Computed values

In5Ni3Rb3 [No. 187] by r2SCAN+rVV10 → density 4.26 g cm⁻³, energy above the convex hull of competing phases 27 meV atom⁻¹, cohesive energy per atom 2.94 eV per atom, Fermi-level density of states 0.38 per eV per atom
LiCuSi2B12 [C2/m], (100) surface by DFT-r2SCAN (remark: may be polar) → surface energy 1.9 J m-2
AgO4S [No. 62] by DFT-r2SCAN → max. atomic moment 0.40 μ_B, volume magnetization μ_0M 0.00 T, E(lowest non-FM order) − E(FM) -57 meV per magnetic atom
O4Sr3Tl2 [No. 164] by r2SCAN+rVV10 → magnetic moment per atom 0.0 μ_B/atom
As8Bi23MoTe24 [No. 8] by r2SCAN+rVV10 → ΔH_f -0.1 eV per atom
AlC2KO2Zr4 [No. 194] by DFT-r2SCAN → ΔH_f -1.6 eV per atom
CuTi32N16 [P-4m2], no spin by DFT-r2SCAN → ΔH_f -1.4 eV per atom
Hg4In2Sr [No. 139] by DFT-r2SCAN → ΔH_f -0.2 eV per atom
Si2Te2Ti5 [No. 64] by DFT-r2SCAN → density 5.76 g cm⁻³, energy above the convex hull of competing phases 37 meV atom⁻¹, cohesive energy per atom 4.93 eV per atom, Fermi-level density of states 0.44 per eV per atom
Si [C2/m] by DFT-r2SCAN → shear modulus G 62 GPa, E-modulus 150 GPa; vs experiment: Si (Fd-3m): shear modulus 64.1 GPa, Young's modulus 160 GPa (298 K)
AgHgAl [P-3m1], (10-12) surface by DFT-r2SCAN → surface energy 0.4 J m-2
OsPd2Tl2Zr2 [No. 139], (001) slab by DFT-r2SCAN → E_vac − E_F 4.2 eV
ZnP2 [P41212] by r2SCAN+rVV10 → density 3.62 g cm⁻³, energy above the convex hull of competing phases -108 meV atom⁻¹, cohesive energy per atom 3.24 eV per atom; vs experiment: density 3.51 g/cm³ (tetragonal)
Cs6Li5AlAs2Te2S2 [Pccm], (010) surface by r2SCAN+rVV10 → semilocal IP 1.65 eV, electron affinity χ from a semilocal functional -0.23 eV
O12Pb3Ti2Zr [No. 13] by r2SCAN+rVV10 → shear modulus G 62 GPa, E-modulus 163 GPa
Ti2Os4SnSi [P4/mmm], (112) surface by DFT-r2SCAN → E_vac − E_F 4.5 eV
Be7C2N2 [No. 51] by DFT-r2SCAN → ΔH_f -0.7 eV per atom
Ca2O3Pd [No. 71] by DFT-r2SCAN → magnetic moment per atom 0.0 μ_B/atom
CaMgO12Pb2Te2 [No. 35], (100) slab by r2SCAN+rVV10 → electron affinity χ from a semilocal functional 6.91 eV, semilocal IP 7.69 eV
antiperovskite Ba3SnO [Pm-3m], (110) surface by r2SCAN+rVV10 → E_vac − E_F 1.7 eV
FeMn2N3 [No. 194], (0001) slab by RPBE → *OH adsorption energy ΔE from RPBE 0.26 eV
OSb2Sr4 [No. 122] by revTPSS → cell volume per atom 41 A^3/atom
Nb2O6Sr [No. 162] by DFT-r2SCAN → ΔH_f -3.1 eV per atom
BiInSe3 [R3m] by r2SCAN+rVV10 → density 6.85 g cm⁻³, energy above the convex hull of competing phases 4 meV atom⁻¹, cohesive energy per atom 3.21 eV per atom
BiNa2NbO6 [No. 146], interstitial Cu by DFT-r2SCAN → relaxation volume of one Cu interstitial 26.9 Å³, change in the cell's net magnetic moment due to a single copper interstitial 1 μ_B
Cu27Se16 [No. 25] by DFT-r2SCAN → bulk modulus B 83 GPa
Se3Zr2 [No. 12] by r2SCAN+rVV10 → ΔH_f -1.6 eV per atom
Cu5Se4Zn [No. 81], (001) slab, slab: large by DFT-r2SCAN → E_ad of H using r²SCAN 0.32 eV, ΔE_CO* (r2SCAN) -0.95 eV, E_ads(H) − E_ads(CO) (r²SCAN) 1.27 eV
O4SnTi [No. 13] by r2SCAN+rVV10 → density 5.83 g cm⁻³, energy above the convex hull of competing phases 15 meV atom⁻¹, cohesive energy per atom 5.95 eV per atom
BaIr4Bi12 [Im-3], (310) surface by r2SCAN+rVV10 → E_vac − E_F 4.2 eV
CdSe2Zn [No. 115], (100) slab by HSE06, as a correction to r2SCAN+rVV10 → ionization energy (HSE06) 6.18 eV, EA (HSE06) 4.26 eV
CNbTa [No. 26] by DFT-r2SCAN → ΔH_f -0.6 eV per atom